Computed values

With r2SCAN, we obtain for AlPtTi (space group P6̄2m) a resistivity–mean free path product along the worst axis of 334 ×10⁻¹⁶ Ω m².

With r2SCAN, we obtain for Sn₂Au₂La₃ (space group C2/m) a resistivity–mean free path product along the worst axis of 33.0 ×10⁻¹⁶ Ω m².

Calculations on Fe2Rh4ZnAl (space group P4/mmm) with r2SCAN yield a resistivity–mean free path product along the worst axis of 28.4 ×10⁻¹⁶ Ω m² and a transport spin polarization of 94 %.

With r2SCAN, we obtain for Ru₃Y₄Li (space group P4/mmm) a resistivity–mean free path product along the worst axis of 20.2 ×10⁻¹⁶ Ω m².

Calculations on Al₂Mg₂Tm₃ (space group Cmmm) with r2SCAN yield a resistivity–mean free path product along the worst axis of 31.1 ×10⁻¹⁶ Ω m².

With r2SCAN, we obtain for Ru₃Ni₃V₂ (space group Pmmm) a resistivity–mean free path product along the worst axis of 26.0 ×10⁻¹⁶ Ω m².

With r2SCAN, we obtain for Sc5MnCo6 (space group Immm) a resistivity–mean free path product along the worst axis of 21.1 ×10⁻¹⁶ Ω m² and a transport spin polarization of 3 %.

With r2SCAN, we obtain for Ru₅MoNb₂B₂ (space group P4/mbm) a resistivity–mean free path product along the worst axis of 125 ×10⁻¹⁶ Ω m².